crystal & system & theory & remark & ΔG°(25 °C) [kJ/mol] \\
\hline
aqueous conversion of [Hg(NH2OH)(OH)(H2O)2]⁺ (distorted seesaw, singlet, ligand bound by 1 amine N, protonated at O on N) to [Hg(NH2OH)(OH)(H2O)]⁺ (T-shaped, singlet, ligand bound by 1 amine N, protonated at O on N) & balanced by liquid water; ligand, in any protonation state: hydroxylamine & ωB97M-V/SMD//B3LYP-D4 with no outer waters & not checked against measurements & -0.8 \\
the aqueous conversion of [Ba(C4H4O6)(OH)(H2O)5]⁻ (distorted dodecahedral, singlet, ligand bound by 2 carboxyl O, protonated at alcohol O ×2) to [Ba(C4H4O6)(OH)(H2O)4]⁻ (capped trigonal prismatic, singlet, ligand bound by 2 carboxyl O, protonated at alcohol O ×2) & balanced by liquid water; ligand, in any protonation state: L-tartrate & PBE0-D3(BJ)/SMD//B3LYP-D4 with no outer waters & not checked against measurements & 1.4 \\
aqueous conversion of [Sc(C2O4)(OH)(H2O)4] (pentagonal bipyramidal, singlet, ligand bound by 2 carboxyl O) to [Sc(C2O4)(OH)(H2O)3] (octahedral, singlet, ligand bound by 2 carboxyl O) & balanced by liquid water; ligand, in any protonation state: oxalate & r2SCAN-D4/SMD//B3LYP-D4 with no outer waters & not checked against measurements & -3.6 \\
aqueous conversion of [Zr(C3H3O4)(OH)(H2O)4]²⁺ (pentagonal bipyramidal, singlet, ligand bound by 2 carboxyl O, protonated at carboxyl O) to [Zr(C3H3O4)(OH)(H2O)5]²⁺ (capped octahedral, singlet, ligand bound by 1 carboxyl O, protonated at carboxyl O) & balanced by liquid water; ligand, in any protonation state: malonate & LC-ωPBE-D3(BJ)/SMD//B3LYP-D4 with no outer waters & not checked against measurements & 15.2 \\
aqueous conversion of [Cr(SO4)2(H2O)4]⁻ (octahedral, quartet, ligand bound by 2 sulfuryl O) to [Cr(SO4)2(H2O)3]⁻ (octahedral, quartet, ligand bound by 3 sulfuryl O) & balanced by liquid water; ligand, in any protonation state: sulfate & PBE0-D3(BJ)/SMD//B3LYP-D4 with no outer waters & not checked against measurements & 11.0 \\
aqueous conversion of [Ce(H3SiO4)2(OH)(H2O)4] (distorted capped trigonal prismatic, doublet, ligand bound by 2 O, protonated at O ×6) to [Ce(H2SiO4)(H3SiO4)(H2O)6] (dodecahedral, doublet, ligand bound by 2 O, protonated at O ×5) & balanced by liquid water; ligand, in any protonation state: silicate & r2SCAN-D4/SMD//B3LYP-D4 with no outer waters & not checked against measurements; Ce's f orbital was held fixed, which can move it by several kJ/mol & 9.0 \\
the aqueous conversion of [Hg(C3H4N2)2(H2O)2]²⁺ (roughly seesaw, singlet, ligand bound by 2 ring N, protonated at ring N ×2) to [Hg(C3H4N2)2(H2O)]²⁺ (T-shaped, singlet, ligand bound by 2 ring N, protonated at ring N ×2) & balanced by liquid water; ligand, in any protonation state: imidazole & ωB97M-V/SMD//B3LYP-D4 with no outer waters & not checked against measurements & -4.7 \\
the aqueous conversion of [Hf(C7H4O3)(OH)2(H2O)3] (distorted capped trigonal prismatic, singlet, ligand bound by 1 carboxyl O and 1 phenolic O) to [Hf(C7H4O3)(OH)2(H2O)2] (octahedral, singlet, ligand bound by 1 carboxyl O and 1 phenolic O) & balanced by liquid water; ligand, in any protonation state: salicylate & r2SCAN-D4/SMD//B3LYP-D4 with no outer waters & not checked against measurements & -12.4 \\
aqueous conversion of [Co(C4H5O6)(H2O)4]²⁺ (octahedral, singlet, ligand bound by 1 alcohol OH and 1 carboxyl O, protonated at alcohol O, carboxyl O and coordinated alcohol O) to [Co(C4H5O6)(H2O)5]²⁺ (octahedral, singlet, ligand bound by 1 carboxyl O, protonated at alcohol O ×2 and carboxyl O) & balanced by liquid water; ligand, in any protonation state: L-tartrate & ωB97M-V/SMD//B3LYP-D4 with no outer waters & not checked against measurements & 15.7 \\
the aqueous conversion of [Ba(C2O4)(H2O)8] (capped square antiprismatic, singlet, ligand bound by 1 carboxyl O) to [Ba(C2O4)(H2O)7] (dodecahedral, singlet, ligand bound by 1 carboxyl O) & balanced by liquid water; ligand, in any protonation state: oxalate & ωB97M-V/SMD//B3LYP-D4 with 12 explicit outer waters and a learned potential's vibrations & not checked against measurements; unsure by about 10 kJ/mol & 12.0 \\
the aqueous conversion of [Ni(HO2)(H2O)5]²⁺ (octahedral, quartet, ligand bound by 1 O, protonated at O) to [Ni(HO2)(H2O)5]²⁺ (octahedral, doublet, ligand bound by 1 O, protonated at O) & ligand, in any protonation state: peroxide & ωB97M-V/SMD//B3LYP-D4 with no outer waters & not checked against measurements; a ligand is largely a radical, so the oxidation state is only formal & 8.1 \\
aqueous conversion of [Cu(C5H7O2)2]⁻ (distorted trigonal planar, singlet, ligand bound by 1 C and 2 carbonyl O) to [Cu(C5H7O2)2(H2O)]⁻ (seesaw, singlet, ligand bound by 3 carbonyl O) & balanced by liquid water; ligand, in any protonation state: acetylacetonate & r2SCAN-D4/SMD//B3LYP-D4 with no outer waters & not checked against measurements & 34.3 \\
aqueous conversion of [Ti(C2H8O7P2)(OH)2(H2O)2]²⁺ (octahedral, singlet, ligand bound by 2 phosphoryl O, protonated at alcohol O and phosphoryl O ×4) to [Ti(C2H8O7P2)(OH)2(H2O)3]²⁺ (octahedral, singlet, ligand bound by 1 phosphoryl O, protonated at alcohol O and phosphoryl O ×4) & balanced by liquid water; ligand, in any protonation state: 1-hydroxyethane-1,1-diphosphonate & PBE0-D3(BJ)/SMD//B3LYP-D4 with no outer waters & not checked against measurements & 10.6 \\
the aqueous conversion of [Mn(C3H2O4)2(H2O)2]²⁻ (octahedral, sextet, ligand bound by 4 carboxyl O) to [Mn(C3H2O4)2]²⁻ (tetrahedral, sextet, ligand bound by 4 carboxyl O) & balanced by liquid water; ligand, in any protonation state: malonate & LC-ωPBE-D3(BJ)/SMD//B3LYP-D4 with no outer waters & not checked against measurements & 5.5 \\
aqueous conversion of [V(C6H4O2)(H2O)4]⁺ (octahedral, triplet, ligand bound by 2 phenolic O) to [V(C6H5O2)(OH)(H2O)4]⁺ (octahedral, triplet, ligand bound by 1 phenolic O, protonated at phenolic O) & balanced by liquid water; ligand, in any protonation state: catecholate & PBE0-D3(BJ)/SMD//B3LYP-D4 with no outer waters & not checked against measurements & 24.1 \\
the aqueous conversion of [Ca(C6H6O7)(H2O)5] (dodecahedral, singlet, ligand bound by 1 alcohol OH and 2 carboxyl O, protonated at carboxyl O and coordinated alcohol O) to [Ca(C6H6O7)(H2O)6] (capped octahedral, singlet, ligand bound by 1 carboxyl O, protonated at alcohol O and carboxyl O) & balanced by liquid water; ligand, in any protonation state: citrate & LC-ωPBE-D3(BJ)/SMD//B3LYP-D4 with no outer waters & not checked against measurements & 20.8 \\
aqueous conversion of [Bi(C2H6NO)(C2H8NO)(H2O)4]³⁺ (distorted pentagonal bipyramidal, singlet, ligand bound by 1 alcohol O, 1 alcohol OH and 1 amine N, protonated at amine N and coordinated alcohol O) to [Bi(C2H7NO)(C2H8NO)(OH)(H2O)4]³⁺ (pentagonal bipyramidal, singlet, ligand bound by 1 alcohol O and 1 alcohol OH, protonated at amine N ×2 and coordinated alcohol O) & balanced by liquid water; ligand, in any protonation state: ethanolamine & r2SCAN-D4/SMD//B3LYP-D4 with no outer waters & not checked against measurements & 13.6 \\
aqueous conversion of [VF3(OH)(H2O)2]⁻ (distorted octahedral, triplet) to [VF3(OH)(H2O)]⁻ (trigonal bipyramidal, triplet) & balanced by liquid water & LC-ωPBE-D3(BJ)/SMD//B3LYP-D4 with no outer waters & not checked against measurements & -9.9 \\
the aqueous conversion of [Sn(NH3)(H2O)4]²⁺ (roughly square pyramidal, singlet) to [Sn(NH3)(H2O)5]²⁺ (pentagonal pyramidal, singlet) & balanced by liquid water & r2SCAN-D4/SMD//B3LYP-D4 with no outer waters & not checked against measurements & 2.6 \\
aqueous conversion of [WO(C6H4O2)(C6H5O2)2] (distorted octahedral, singlet, ligand bound by 4 phenolic O and 1 phenolic OH, protonated at coordinated phenolic O and phenolic O) to [WO(C6H5O2)3(OH)] (octahedral, singlet, ligand bound by 3 phenolic O and 1 phenolic OH, protonated at coordinated phenolic O and phenolic O ×2) & balanced by liquid water; ligand, in any protonation state: catecholate & r2SCAN-D4/SMD//B3LYP-D4 with no outer waters & not checked against measurements & 20.5 \\
the aqueous conversion of [La(C2H4NO2)2(H2O)5]⁺ (capped square antiprismatic, singlet, ligand bound by 2 amine N and 2 carboxyl O) to [La(C2H4NO2)2(H2O)4]⁺ (dodecahedral, singlet, ligand bound by 2 amine N and 2 carboxyl O) & balanced by liquid water; ligand, in any protonation state: glycinate & r2SCAN-D4/SMD//B3LYP-D4 with no outer waters & not checked against measurements & 2.7 \\
the aqueous conversion of [Ag(C2H8N2)(OH)] (T-shaped, singlet, ligand bound by 2 amine N) to [Ag(C2H8N2)(OH)] (linear, singlet, ligand bound by 1 amine N) & ligand, in any protonation state: ethylenediamine & ωB97M-V/SMD//B3LYP-D4 with 12 explicit outer waters and a learned potential's vibrations & not checked against measurements; unsure by about 10 kJ/mol & 2.0 \\
aqueous conversion of [Sn(H2PO4)2(H2O)] (distorted trigonal pyramidal, singlet, ligand bound by 2 phosphoryl O, protonated at phosphoryl O ×4) to [Sn(H2PO4)2(H2O)2] (seesaw, singlet, ligand bound by 2 phosphoryl O, protonated at phosphoryl O ×4) & balanced by liquid water; ligand, in any protonation state: phosphate & PBE0-D3(BJ)/SMD//B3LYP-D4 with no outer waters & not checked against measurements & 11.2 \\
the aqueous conversion of [Cd(HSO4)(H2O)5]⁺ (octahedral, singlet, ligand bound by 1 sulfuryl O, protonated at sulfuryl O) to [Cd(HSO4)(H2O)6]⁺ (capped octahedral, singlet, ligand bound by 1 sulfuryl O, protonated at sulfuryl O) & balanced by liquid water; ligand, in any protonation state: sulfate & r2SCAN-D4/SMD//B3LYP-D4 with no outer waters & not checked against measurements & 5.2 \\
aqueous conversion of [In(C3H4N2)3(H2O)3]³⁺ (octahedral, singlet, ligand bound by 3 ring N, protonated at ring N ×3) to [In(C3H4N2)3(H2O)4]³⁺ (pentagonal bipyramidal, singlet, ligand bound by 3 ring N, protonated at ring N ×3) & balanced by liquid water; ligand, in any protonation state: imidazole & ωB97M-V/SMD//B3LYP-D4 with 12 explicit outer waters and a learned potential's vibrations & not checked against measurements; unsure by about 10 kJ/mol & 12.0 \\